Calculated properties

When monolayer MgPSe3 stacked on monolayer SnS2 is calculated with HSE06 with r2SCAN's spin-orbit shift, the computed energy gap of SnS2 is 2.46 eV and the computed energy gap of MgPSe3 is 3.04 eV. We ran HSE06 with r2SCAN's spin-orbit shift on MoSTe on Mo0.25W0.75Te2 and found that its computed energy gap of Mo0.25W0.75Te2 is 1.22 eV and its computed energy gap of MoSTe is 1.49 eV. When monolayer MoSeTe stacked on monolayer Mo0.5W0.5Te2 is calculated with HSE06 with r2SCAN's spin-orbit shift, the computed energy gap of Mo0.5W0.5Te2 is 1.29 eV and the computed energy gap of MoSeTe is 1.59 eV. When PtSTe on ZrSeS is calculated with HSE06 with r2SCAN's spin-orbit shift (remark: unreliable, as it has next to no gap), the computed energy gap of ZrSeS is 1.38 eV and the computed energy gap of PtSTe is 1.23 eV. When monolayer BiOCl stacked on monolayer WSe2 is calculated with HSE06 with r2SCAN's spin-orbit shift, the computed energy gap of WSe2 is 1.72 eV and the computed energy gap of BiOCl is 3.51 eV. When Mo0.25W0.75S2 on WSSe is calculated with HSE06 with r2SCAN's spin-orbit shift, the computed energy gap of WSSe is 1.90 eV and the computed energy gap of Mo0.25W0.75S2 is 2.05 eV. We ran HSE06 with r2SCAN's spin-orbit shift on PtSSe on MoSi2N4 and found that its computed energy gap of MoSi2N4 is 2.40 eV and its computed energy gap of PtSSe is 2.11 eV. We ran HSE06 with r2SCAN's spin-orbit shift on monolayer CdCl2 stacked on monolayer In2Se3-up and found that its computed energy gap of In2Se3-up is 1.50 eV and its computed energy gap of CdCl2 is 5.39 eV. We ran HSE06 with r2SCAN's spin-orbit shift on monolayer PtSTe stacked on monolayer WSSe and found that its computed energy gap of WSSe is 1.90 eV and its computed energy gap of PtSTe is 1.23 eV. We ran HSE06 with r2SCAN's spin-orbit shift on monolayer Mo0.25W0.75Te2 stacked on monolayer GaS and found that its computed energy gap of GaS is 3.30 eV and its computed energy gap of Mo0.25W0.75Te2 is 1.22 eV. When monolayer In2Se3-down stacked on monolayer phosphorene is calculated with HSE06 with r2SCAN's spin-orbit shift, the computed energy gap of phosphorene is 1.55 eV and the computed energy gap of In2Se3-down is 1.50 eV. When monolayer CdCl2 stacked on monolayer HfS2 is calculated with HSE06 with r2SCAN's spin-orbit shift, the computed energy gap of HfS2 is 2.01 eV and the computed energy gap of CdCl2 is 5.39 eV.